DFT results

Crystal  Space group  System  Functional  Result
Si2Se  Cmcm  interstitial Ni  the study of a defect (r²SCAN+rVV10, against HSE06's band edges)  defect's formation energy in mid-gap, under the growth that favours it 1.63 eV; interstitial's formation energy in mid-gap, from its element 0.54 eV
indium gallium zinc oxide  No. 160  Li_Zn  the study of a defect (r²SCAN, against HSE06's band edges, with one trapped carrier's self-interaction removed)  defect's formation energy in mid-gap, under the growth that favours it 1.44 eV
Zn2HgSe3  No. 9  Sb_Se  the study of a defect (r²SCAN+rVV10, against HSE06's band edges)  defect's formation energy in mid-gap, under the growth that favours it 1.65 eV; defect's formation energy in mid-gap on its cheapest site, under the growth that favours it 1.65 eV
PaLi3S4  No. 13  Zr_Pa  the study of a defect (r²SCAN, against HSE06's band edges, with one trapped carrier's self-interaction removed)  defect's formation energy in mid-gap, under the growth that favours it 0.17 eV
bismuth disulfide  No. 12  Hf_Bi  the study of a defect (r²SCAN+rVV10, against HSE06's band edges)  defect's formation energy in mid-gap, under the growth that favours it 1.32 eV
GaZn2O2N  No. 36  Mg_i  the study of a defect (r²SCAN, against HSE06's band edges)  defect's formation energy in mid-gap, under the growth that favours it 1.90 eV; interstitial's formation energy in mid-gap, from its element -0.78 eV
CuGaTeSe  I212121  Mo on Cu's site  the study of a defect (r²SCAN+rVV10, against HSE06's band edges)  defect's formation energy in mid-gap, under the growth that favours it 3.21 eV
ordered RuSe0.5S1.5  No. 4  In_Ru  the study of a defect (r²SCAN, against HSE06's band edges)  defect's formation energy in mid-gap, under the growth that favours it 1.20 eV; defect's formation energy in mid-gap on its cheapest site, under the growth that favours it 1.20 eV
Cd3BeSe4  P-43m  O on Se's site  the study of a defect (r²SCAN+rVV10, against HSE06's band edges)  defect's formation energy in mid-gap, under the growth that favours it 3.01 eV
Ag2HgSiSeS3  Cm  Al on Si's site  the study of a defect (r²SCAN, against HSE06's band edges)  defect's formation energy in mid-gap, under the growth that favours it 0.40 eV
Zn2CdSe3  No. 9  Li_Zn  the study of a defect (r²SCAN+rVV10, against HSE06's band edges)  defect's formation energy in mid-gap, under the growth that favours it 0.11 eV
ordered Ga1.75Al0.25O3  No. 2  Mg_i  the study of a defect (r²SCAN, against HSE06's band edges, with one trapped carrier's self-interaction removed)  defect's formation energy in mid-gap, under the growth that favours it 1.70 eV; interstitial's formation energy in mid-gap, from its element -1.33 eV
6H-SiC  P63mc  Co on Si's site  the study of a defect (r²SCAN, against HSE06's band edges)  defect's formation energy in mid-gap, under the growth that favours it 3.77 eV; defect's formation energy in mid-gap on its cheapest site, under the growth that favours it 3.77 eV
tungsten diselenide  No. 194  C_i  the study of a defect (r²SCAN+rVV10, against HSE06's band edges)  defect's formation energy in mid-gap, under the growth that favours it 3.50 eV; interstitial's formation energy in mid-gap, from its element 3.50 eV
ordered Mg0.5Hg0.5SiAs2  No. 82  Ag_Hg  the study of a defect (r²SCAN, against HSE06's band edges, with one trapped carrier's self-interaction removed)  defect's formation energy in mid-gap, under the growth that favours it 0.30 eV; defect's formation energy in mid-gap on its cheapest site, under the growth that favours it 0.30 eV
ordered In0.875Al0.125As  No. 216  Na_In  the study of a defect (r²SCAN+rVV10, against HSE06's band edges)  defect's formation energy in mid-gap, under the growth that favours it 2.29 eV; defect's formation energy in mid-gap on its cheapest site, under the growth that favours it 2.29 eV
ordered Hg0.2Cd0.8S  No. 160  Sb_S  the study of a defect (r²SCAN, against HSE06's band edges)  defect's formation energy in mid-gap, under the growth that favours it 1.49 eV
Mo2Zn3O9  No. 11  Co_i  the study of a defect (r²SCAN, against HSE06's band edges)  defect's formation energy in mid-gap, under the growth that favours it 1.26 eV; interstitial's formation energy in mid-gap, from its element 0.89 eV
ZnCu2SiTe2Se2  No. 5  As_Se  the study of a defect (r²SCAN, against HSE06's band edges)  defect's formation energy in mid-gap, under the growth that favours it 0.42 eV
MoCa3O6  No. 148  Zn_i  the study of a defect (r²SCAN, against HSE06's band edges)  defect's formation energy in mid-gap, under the growth that favours it -0.62 eV; interstitial's formation energy in mid-gap, from its element -0.62 eV
alpha-quartz silicon dioxide  -  F_O  the study of a defect (r²SCAN, against HSE06's band edges)  defect's formation energy in mid-gap, under the growth that favours it 1.06 eV
K4BaTa6Si4O26  Amm2  Ga on Ta's site  the study of a defect (r²SCAN, against HSE06's band edges, with one trapped carrier's self-interaction removed)  defect's formation energy in mid-gap, under the growth that favours it 1.41 eV
ordered Sn0.5Ge0.5Te  No. 6  H_i  the study of a defect (r²SCAN+rVV10, against HSE06's band edges)  defect's formation energy in mid-gap, under the growth that favours it 1.36 eV
CdZnSi2P4  I-4  interstitial Mg  the study of a defect (r²SCAN, against HSE06's band edges)  defect's formation energy in mid-gap, under the growth that favours it 2.24 eV; interstitial's formation energy in mid-gap, from its element 1.25 eV